Sn2ZnBa (Cmcm, #63) / HSE (remark: doubtful: it includes the strain energy of another functional's geometry) / enthalpy of formation -0.51 eV per atom
Al3AgSc4 (Pmmm, #47), neutral Sc antisite on the Al site (site 1 of 2), 32-atom cell / GGA-PBEsol / electronic DOS in a window of about ±0.4 eV centered on the Fermi energy 0.822 states/eV per atom
Ni2Ti3(101) surface (P4/mmm, #123), 8.7 Å film / r²SCAN / work function 4.01 eV
MnHf6AsP (P-6, #174) / DFT-LDA (remark: doubtful: it includes the strain energy of another functional's geometry) / enthalpy of mixing ΔH_mix from the P-62m end members Hf6MnAs2 and Hf6MnP2 -1.078 meV atom⁻¹